Simulation summary

When a Nb substitutional on Mo in W3MoS3Se5 (space group Pm, monoclinic) (1 in every 4 substituted) is calculated with r2SCAN+rVV10, the lattice constant a is 5.650 Å, the lattice constant b is 3.266 Å, the lattice constant c is 12.88 Å, the mean distance from the doped site to its 6 nearest neighbours is 2.512 Å and the change in volume per atom is 0.054 %.

We ran HSEsol on an Ag substitutional on Cu in La3CuSnS7 (space group P63, hexagonal) (1 in every 4 substituted) and found that its calculated widest gap near the Fermi level is 2.925 eV and its calculated gap between filled and empty levels is 2.925 eV.

When BeZnGe2As4 (space group I-42m) is calculated with PBEsol, the shear modulus (Hill average) is 45.16 GPa, the Young's modulus (Hill average) is 112.1 GPa, the elastic constant C11 is 116.5 GPa, the elastic constant C12 is 49.00 GPa, the elastic constant C13 is 51.41 GPa and the elastic constant C33 is 112.4 GPa.

When V11Mo (space group Immm) is calculated with SevenNet-l3i5 (machine-learned potential), the lowest optical phonon at the zone centre (negative if imaginary) is 74.51 cm⁻¹.

We ran optB88-vdW on Cl substituting for S in WSeS (space group P-6m2) (1 in 8) (remark: doubtful: it includes the strain energy of another functional's geometry) and found that its substitution energy is 1.50 eV.

When InGa3Se3S (space group Pm) is calculated with rVV10 (remark: without LO-TO splitting), the top optical phonon is 298 cm⁻¹.

We ran HSE06+D3 on a 2D form of LaHBr2 (space group P63/mmc, hexagonal) (number of layers: 2) and found that its ionization potential is 7.82 eV.

When AuInSb (space group F-43m) is calculated with PET-OMat-S (machine-learned potential), the energy of formation is -0.09 eV per atom.

We ran r2SCAN on Hf12IrPt3 (space group Fm-3, cubic) and found that its volume is 19.3 Å³ per atom.

We ran HSE12 on the YTiGe(100) surface (space group I4/mmm, tetragonal) (8.0 Å thin film) and found that its density of states within about 0.2 eV of the Fermi level is 0.233 states/eV per atom, its spin polarisation near the Fermi level is 85.51 % and its largest spin moment on one atom is 1.635 μB.

We ran LDA+U on VTaO4 (space group C2/m, monoclinic) and found that its largest spin moment on one atom is 1.812 μB.

We ran PBEsol on Y4SeS3Te2 (space group C2, monoclinic) (remark: doubtful) and found that its mean electron mass is 0.37 electron masses.

When marrite (AgPbAsS3) is calculated with PBEsol, the calculated widest gap near the Fermi level is 1.165 eV and the calculated gap between filled and empty levels is 1.165 eV.

When the (100) surface of YCo2Ge2 (space group P4/nmm) (8.0 Å film) is calculated with MACE-MPA-0 (machine-learned potential), the surface energy is 1.44 J/m².

We ran HSE06 on a Ge substitutional on In in NaCl-type InAs (1 in every 16 substituted) and found that its density of states within about 0.4 eV of the Fermi level is 0.487 states/eV per atom.

We ran PBEsol on a neutral N vacancy (site 4 of 6) in W2MoAl3N6 (space group P3m1, trigonal) (relative to the pure elements, supercell of 48 atoms) and found that its defect formation energy is 2.19 eV.